| Compound | Symmetry | Case | Method | Remark | Result | measured |
|---|---|---|---|---|---|---|
| Ga3AsBi2 | Imm2 | - | GGA-PBE | doubtful: it includes the strain energy of another functional's geometry | formation energy -0.07 eV/atom | - |
| MnFeNi₆ | Fm-3m | - | GGA-PBEsol | - | magnetic moment 1.22 μB/atom | - |
| hexagonal Pd₂Ge | - | - | MACE-MPA-0 (machine-learned potential) | - | volume 15.5 Å³/atom | - |
| TaWGe₂Si₂ | - | (100)-oriented film, about 8 Å thick, orientation given in the ordered crystal's axes, with zirconium in place of the outermost germanium | RPBE | - | work function 2.98 eV | - |
| Fe₂Ni₃ | R-3m | (10-11) face, 4.3 Å thick | GGA-PBEsol | - | magnetic moment 1.55 μB/atom | - |
| ordered Mg₀.₂₅Cd₀.₂₅Zn₀.₅O | Pm | - | PBE+D3(BJ) | - | calculated band gap 0.82 eV | - |
| fcc metallic silver | - | (001) face, 8.2 Å thick | GGA-PBE | doubtful: it includes the strain energy of another functional's geometry | surface energy 0.78 J/m2 | Ag (Fm-3m): mean surface energy 1.14 J/m² |
| rutile GeO2 | P42/mnm | (100) surface, 13.3 Å film | SevenNet-l3i5 (machine-learned potential) | - | surface energy 0.79 J/m2 | - |